{"formula": "the reaction HF* → F* + H* on Ru/Si-terminated CsCl-type RuSi(110)", "xc": "rev-vdW-DF2", "remark": "this method missed its lab check", "Ea from the adsorbed reactant [eV]": 0.57, "ETS relative to the gas-phase reactant [eV]": 0.39}
{"formula": "reaction Ta((CH3)3CNH)N* → TaN* + (CH3)3CNH* on N-terminated ε-TaN(10-11)", "xc": "RPBE//rev-vdW-DF2", "remark": "an earlier saddle may be higher", "Ea from the adsorbed reactant [eV]": 0.65}
{"formula": "the reaction HCOO* → CO2* + H* on W(110)", "xc": "RPBE//rev-vdW-DF2", "Ea from the adsorbed reactant [eV]": 0.44}
{"formula": "reaction SiN* → N* + Si* on Si-terminated NbSi2(10-12)", "xc": "r2SCAN+rVV10//rev-vdW-DF2", "remark": "the same calculation in rev-vdW-DF2 missed its lab check", "Ea from the adsorbed reactant [eV]": 1.07}
{"formula": "CH3CH(OH)CH2NCH2* -> CH3CH(O)CH2NCH2* + H* on δ-Ni2Si(100) with Ni termination, in the b < a < c setting", "xc": "optB88-vdW//rev-vdW-DF2", "remark": "the same calculation in rev-vdW-DF2 missed its lab check", "Ea from the adsorbed reactant [eV]": 0.88, "ETS relative to the gas-phase reactant [eV]": -1.04}
{"formula": "the reaction CCHCCHC* → CHCCHC* + C* on Rh(111)", "xc": "r2SCAN+rVV10//rev-vdW-DF2", "remark": "the same calculation in rev-vdW-DF2 missed its lab check; the slab's lower magnetic state isn't used", "Ea from the adsorbed reactant [eV]": 1.18}
{"formula": "OH_ads → H_ads + O_ads on tetragonal-phase WSi2(112), Si-terminated", "xc": "r2SCAN+rVV10//rev-vdW-DF2", "remark": "the same calculation in rev-vdW-DF2 missed its lab check; the surface itself rearranges", "Ea from the adsorbed reactant [eV]": 1.56}
{"formula": "reaction SiH* → H* + Si* on Si-terminated ZrSi2(021) (axes c < a < b)", "xc": "optB88-vdW//rev-vdW-DF2", "remark": "the same calculation in rev-vdW-DF2 missed its lab check", "Ea from the adsorbed reactant [eV]": 0.51}
{"formula": "CHC(O)CC(C)O(ads) → CC(O)CC(C)O(ads) + H(ads) on the Mo(321) surface", "xc": "RPBE//rev-vdW-DF2", "Ea from the adsorbed reactant [eV]": 0.98}
{"formula": "the reaction CHCCHC* → CCHC* + CH* on Ni(111)", "xc": "optB88-vdW//rev-vdW-DF2", "remark": "the same calculation in rev-vdW-DF2 missed its lab check", "Ea from the adsorbed reactant [eV]": 1.27}
{"formula": "O loss from adsorbed CH3C(O)CHC(CH2)O to give CH3CCHC(CH2)O* and O* on the Co/Si termination of CoSi(100) in the presence of preadsorbed Si (15.4 atoms nm⁻²)", "case": "simulation cell of 1.17 nm² in the surface plane", "xc": "RPBE//rev-vdW-DF2", "remark": "the surface itself rearranges; an adsorbed state may be short-lived; the layer rearranges into a higher form than its reference, and a lower one may exist", "Ea from the adsorbed reactant [eV]": 0.75}
{"formula": "dissociation step *CH2NC → *CH2 + *CN on the (110) facet of CoAl terminated by both Al and Co", "xc": "rev-vdW-DF2", "remark": "this method missed its lab check; the program warned about an electronic state; the barrier may be far too high, as the path may not begin at the reactant's lowest pose", "Ea from the adsorbed reactant [eV]": 0.68}
{"formula": "the reaction BH2Cl* → BHCl* + H* on Ir(111)", "xc": "r2SCAN+rVV10//rev-vdW-DF2", "remark": "the same calculation in rev-vdW-DF2 missed its lab check; only an estimate, as no saddle converged", "Ea from the adsorbed reactant [eV]": 0.22, "ETS relative to the gas-phase reactant [eV]": -2.21}
{"formula": "reaction tmm* → CH2C(CH)CH2* + H* on Mo/N-terminated β-Mo2N(001)", "case": "tmm: trimethylenemethane", "xc": "rev-vdW-DF2", "remark": "this method missed its lab check; the program warned about an electronic state", "Ea from the adsorbed reactant [eV]": 0.61}
{"formula": "surface reaction Al(CH3)3F_ads → Al(CH3)3_ads + F_ads on RhAl(110), Al/Rh termination", "xc": "optB88-vdW//rev-vdW-DF2", "remark": "the same calculation in rev-vdW-DF2 missed its lab check; only an estimate, as no saddle converged", "Ea from the adsorbed reactant [eV]": 0.18}
{"formula": "the reaction MoCl* → Mo* + Cl* on Mo/Si-terminated tetragonal MoSi2(110)", "xc": "RPBE//rev-vdW-DF2", "Ea from the adsorbed reactant [eV]": 1.07}